DFT results

La2PdSiO6 (P-1) by r2SCAN meta-GGA => formation energy from the elements -2.92 eV atom⁻¹
VCoAs (F-43m) by r2SCAN meta-GGA => formation energy from the elements -0.38 eV atom⁻¹
FeCoNi2Al2 (P-3m1) by r2SCAN meta-GGA => volumetric mass density 6.79 g/cc, E_coh 4.75 eV atom⁻¹, N(EF) 0.491 per eV per atom
ScNiPt2 (P4/mmm) by r2SCAN meta-GGA => largest atomic magnetic moment 0.60 μ_B, magnetic polarization J 0.12 T, modulus of the electron spin polarization P(EF) 65 %, energy of the lowest non-ferromagnetic order relative to the ferromagnetic state 41 meV per magnetic atom